DFT results

compound & space group & functional & result \\
\hline
BaN & C2/m & r2SCAN+rVV10 & field gradient Vzz (Ba) -12.2 ×10²¹ V/m²; field gradient's asymmetry (Ba) 0.53; quadrupole coupling size (Ba) 69.4 MHz; highest NQR line (Ba) 36.3 MHz; field gradient Vzz (N) 1.85 ×10²¹ V/m²; field gradient's asymmetry (N) 0.65 \\
Sc$_4$Rh$_2$PdSn & R-3m & r²SCAN & field gradient Vzz (Rh) -0.05 ×10²¹ V/m²; field gradient's asymmetry (Rh) 0.00; field gradient Vzz (Pd) 1.40 ×10²¹ V/m²; field gradient's asymmetry (Pd) 0.00; quadrupole coupling size (Pd) 22.4 MHz; highest NQR line (Pd) 6.71 MHz \\
Ca$_6$LaTe$_8$ & Fm-3m & r2SCAN+rVV10 & field gradient Vzz (Ca) -0.14 ×10²¹ V/m²; field gradient's asymmetry (Ca) 0.85; quadrupole coupling size (Ca) 0.140 MHz; highest NQR line (Ca) 0.028 MHz; field gradient Vzz (La) 0.00 ×10²¹ V/m² \\
Rb2KNp2O7 & P-1 & r2SCAN+U & field gradient Vzz (K) -0.31 ×10²¹ V/m²; field gradient's asymmetry (K) 0.10; quadrupole coupling size (K) 0.451 MHz; highest NQR line (K) 0.226 MHz \\
Ac3Ga5SnO14 & P321 & r²SCAN & field gradient Vzz (Ac) 22.5 ×10²¹ V/m²; field gradient's asymmetry (Ac) 0.31; field gradient Vzz (Sn) -4.07 ×10²¹ V/m²; field gradient's asymmetry (Sn) 0.00 \\
In$_2$Ga$_4$Al & Cmmm & r²SCAN & field gradient Vzz (In) 4.16 ×10²¹ V/m²; field gradient's asymmetry (In) 0.59; quadrupole coupling size (In) 77.6 MHz; highest NQR line (In) 12.6 MHz; field gradient Vzz (Al) -0.23 ×10²¹ V/m²; field gradient's asymmetry (Al) 0.99 \\
CmAsO$_3$ & P2$_1$/m & r²SCAN & field gradient Vzz (As) -26.9 ×10²¹ V/m²; field gradient's asymmetry (As) 0.12; quadrupole coupling size (As) 202 MHz; highest NQR line (As) 101 MHz \\
AuK$_3$Te & Cmcm, orthorhombic & r2SCAN+rVV10 & field gradient Vzz (Te) -2.48 ×10²¹ V/m²; field gradient's asymmetry (Te) 0.29 \\
La$_4$N$_2$S$_3$ & C2/c & r²SCAN & field gradient Vzz (N) 0.71 ×10²¹ V/m²; field gradient's asymmetry (N) 0.69; quadrupole coupling size (N) 0.352 MHz; highest NQR line (N) 0.325 MHz \\
ZnN$_2$H$_4$Te & P2$_1$ & r2SCAN+rVV10 & field gradient Vzz (Zn) -1.27 ×10²¹ V/m²; field gradient's asymmetry (Zn) 0.30; quadrupole coupling size (Zn) 3.76 MHz; highest NQR line (Zn) 1.11 MHz; field gradient Vzz (Te) -13.1 ×10²¹ V/m²; field gradient's asymmetry (Te) 0.13 \\
Ni$_2$HfSnO$_6$ & R3 & r2SCAN+U & field gradient Vzz (Hf) 7.18 ×10²¹ V/m²; field gradient's asymmetry (Hf) 0.00; quadrupole coupling size (Hf) 585 MHz; highest NQR line (Hf) 125 MHz; field gradient Vzz (Sn) 2.66 ×10²¹ V/m²; field gradient's asymmetry (Sn) 0.00 \\
NaFe$_2$Mo$_2$O$_8$(OH)·H$_2$O & Cm & r2SCAN+U & field gradient Vzz (Na) 1.00 ×10²¹ V/m²; field gradient's asymmetry (Na) 0.25; quadrupole coupling size (Na) 2.52 MHz; highest NQR line (Na) 1.27 MHz; field gradient Vzz (Fe) 18.1 ×10²¹ V/m²; field gradient's asymmetry (Fe) 0.16 \\
Ba4RhAuCl2 & P2/m & r2SCAN+rVV10 & field gradient Vzz (Rh) 2.06 ×10²¹ V/m²; field gradient's asymmetry (Rh) 0.71 \\
NiMn$_2$SnO$_6$ & P1 & r2SCAN+U & field gradient Vzz (Ni) -2.14 ×10²¹ V/m²; field gradient's asymmetry (Ni) 0.59; quadrupole coupling size (Ni) 8.40 MHz; highest NQR line (Ni) 4.44 MHz; field gradient Vzz (Sn) 4.42 ×10²¹ V/m²; field gradient's asymmetry (Sn) 0.84 \\
KIr(PO$_4$)$_2$ & C2/m & r²SCAN & field gradient Vzz (K) -2.14 ×10²¹ V/m²; field gradient's asymmetry (K) 0.18; quadrupole coupling size (K) 3.12 MHz; highest NQR line (K) 1.57 MHz; field gradient Vzz (P) -5.49 ×10²¹ V/m²; field gradient's asymmetry (P) 0.12 \\
LiTlPuCl$_6$ & P-31c & r2SCAN+U & field gradient Vzz (Cl) 5.84 ×10²¹ V/m²; field gradient's asymmetry (Cl) 0.62; quadrupole coupling size (Cl) 11.5 MHz; highest NQR line (Cl) 6.12 MHz \\
Gd2GeO5 & C2/c & r²SCAN & field gradient Vzz (Ge) 3.90 ×10²¹ V/m²; field gradient's asymmetry (Ge) 0.98; quadrupole coupling size (Ge) 18.5 MHz; highest NQR line (Ge) 2.83 MHz \\
Pt2AuBi4 & Fd-3m & r2SCAN+rVV10 & field gradient Vzz (Bi) -5.91 ×10²¹ V/m²; field gradient's asymmetry (Bi) 0.00; quadrupole coupling size (Bi) 60.3 MHz; highest NQR line (Bi) 10.1 MHz \\
Y5Co4Si10 & P4/mbm & r²SCAN & field gradient Vzz (Co) 2.09 ×10²¹ V/m²; field gradient's asymmetry (Co) 0.09; quadrupole coupling size (Co) 21.2 MHz; highest NQR line (Co) 4.54 MHz \\
GeNb$_4$Se$_8$ & P6$_3$/mmc & r²SCAN & field gradient Vzz (Ge) 0.86 ×10²¹ V/m²; field gradient's asymmetry (Ge) 0.00; quadrupole coupling size (Ge) 4.05 MHz; highest NQR line (Ge) 0.675 MHz \\
C$_9$H$_{16}$CuN$_2$O$_7$ & P-1 & r2SCAN+rVV10 & field gradient Vzz (Cu) -11.9 ×10²¹ V/m²; field gradient's asymmetry (Cu) 0.16; quadrupole coupling size (Cu) 63.1 MHz; highest NQR line (Cu) 31.7 MHz \\
KNaSi$_2$O$_5$ & P2$_1$/c & r²SCAN & field gradient Vzz (K) -0.96 ×10²¹ V/m²; field gradient's asymmetry (K) 0.61; quadrupole coupling size (K) 1.39 MHz; highest NQR line (K) 0.738 MHz; field gradient Vzz (Na) -1.28 ×10²¹ V/m²; field gradient's asymmetry (Na) 0.88 \\
SnBF4 & P21/c & r²SCAN & field gradient Vzz (Sn) 39.7 ×10²¹ V/m²; field gradient's asymmetry (Sn) 0.76; field gradient Vzz (B) 0.32 ×10²¹ V/m²; field gradient's asymmetry (B) 0.53; quadrupole coupling size (B) 0.313 MHz; highest NQR line (B) 0.164 MHz \\
Sr$_2$(CN$_2$)Cl$_2$ & C2/m & r²SCAN & field gradient Vzz (N) 1.33 ×10²¹ V/m²; field gradient's asymmetry (N) 0.02; quadrupole coupling size (N) 0.659 MHz; highest NQR line (N) 0.497 MHz; field gradient Vzz (Cl) 0.87 ×10²¹ V/m²; field gradient's asymmetry (Cl) 0.26 \\